Computed values

According to SevenNet-0 (machine-learned potential), rhombohedral perovskite BiAlO<sub>3</sub> has a formation energy of -2.12 eV atom⁻¹.
At the DFT (r2SCAN) level, Li at the Cu position (Li<sub>Cu</sub>) in H<sub>2</sub>CuSe<sub>2</sub>O<sub>6</sub> (space group P2<sub>1</sub>/c) (1 in 4) (remark: not the ground state) shows a unit-cell parameter a of 5.797 angstrom, a cell parameter along the b axis of 7.306 angstrom, a length of lattice vector c of 8.485 angstrom, an average nearest-neighbor distance at the 4-coordinate dopant site of 2.033 angstrom and a ΔV/V (per-atom volumes) of -1.745 %.
According to DFT (r2SCAN), a neutral Si vacancy (V<sub>Si</sub>) (next to 1 Ge, 3 Hf, 4 Si and 2 Ti) in ordered Hf<sub>0.5</sub>Ti<sub>0.5</sub>Ge<sub>0.25</sub>Si<sub>1.75</sub> (space group C2) (24-atom cell) has a mean outward relaxation of the nearest neighbours around the defect of -0.004 angstrom and a greatest distance moved by any host atom of 0.085 angstrom.
At the hybrid DFT (HSE06) level, the (100) surface plane of Rb<sub>2</sub>KOCl (space group Cmcm) (8.2 Å film) shows a CBM depth below vacuum of 1.14 eV.
According to DFT (r2SCAN), Br substituting for I (next to 6 Ca) in SrCaNI (space group P-6m2) (1 in 8) has a substitution energy E<sub>sub</sub> of -0.78 eV.
According to hybrid DFT (HSE06), Ni2In3 (space group P-3m1) has a density of electronic states g(E) within roughly 0.4 eV on either side of the Fermi level of 0.261 states/eV per atom.
At the PBE0 level, RbScHgF<sub>6</sub> (space group P312) shows a theoretical largest E<sub>g</sub> near the Fermi energy of 6.138 eV and a theoretical energy gap between occupied and unoccupied states of 6.138 eV.
At the HSE06+D3 level, a sheet of RhSbSe<sub>4</sub> (space group C2/m) (2 layers) shows an ionization energy of 6.11 eV.
According to WC, Si at the Mo position (Si<sub>Mo</sub>) in Mo<sub>2</sub>Ga<sub>2</sub>C (space group P6<sub>3</sub>/mmc) (1 in 16) has a density of electronic states g(E) within roughly 0.4 eV on either side of the Fermi level of 0.449 states/eV per atom.
According to DFT (LDA), a neutral H vacancy (V<sub>H</sub>) in rock salt NaH (54-atom cell, H-rich) (remark: doubtful: it includes the strain energy of another functional's geometry) has a formation energy of 1.36 eV.
According to DFT (PBEsol), the (10-10) surface plane of Ta<sub>2</sub>RuFe<sub>3</sub> (space group P6<sub>3</sub>/mmc) (12.4 Å film) (remark: doubtful) has a net magnetic moment μ of 0.42 Bohr magnetons per atom.
At the TM level, Si at the B position (Si<sub>B</sub>) (site 4 of 5) in In<sub>2</sub>B<sub>5</sub>N<sub>7</sub> (space group Cm) (1 in 15) (remark: doubtful: it includes the strain energy of another functional's geometry) shows a substitution energy E<sub>sub</sub> of 0.14 eV.
According to mBEEF, Cl at the O position (Cl<sub>O</sub>) in BaSr<sub>3</sub>Sb<sub>2</sub>O (space group I4mm) (1 in 5) (remark: doubtful: it includes the strain energy of another functional's geometry) has a substitution energy E<sub>sub</sub> of 3.00 eV.
According to HISS, the (110) surface of MgZn2Te3 (space group C2221) (5.9 Å film) has a theoretical band gap of 3.18 eV.
At the hybrid DFT (HSE06) level, Al at the Ga position (Al<sub>Ga</sub>) in Ta<sub>2</sub>Fe<sub>3</sub>Ga (space group P6<sub>3</sub>/mmc) (1 in 6) (remark: doubtful: it includes the strain energy of another functional's geometry) shows a substitution energy E<sub>sub</sub> of -0.10 eV.
At the r2SCAN+rVV10 level, a neutral Ac vacancy (V<sub>Ac</sub>) in Ac<sub>2</sub>CoSnO<sub>6</sub> (space group C2/m) (30-atom cell) (remark: not the ground state) shows a theoretical largest E<sub>g</sub> near the Fermi energy of 0.721 eV and a theoretical energy gap between occupied and unoccupied states of 0.721 eV.